First-principles data

CCSD(T)//ωB97X-D3(BJ) gives the gas-phase dissociative ionization e⁻ + Pt(CO)3(PH3) → Pt(CO)2(PH3) + CO⁺ + 2 e⁻ (remark: not checked against measurements) a thermochemical threshold energy at 0 K of 14.64 eV. PBEsol gives a 2-atom rhenium nucleus on the clean TiC(100) surface (most stable structure located, not reacted with the substrate) (remark: the same calculation in r2SCAN+rVV10 missed its lab check) a binding energy per atom against isolated adatoms (positive if bound) of 0.34 eV, an energy to detach one atom as an isolated adatom of 0.69 eV, an energy per atom relative to the bulk metal of 2.93 eV and a binding energy per atom against free atoms (positive if bound) of 5.86 eV.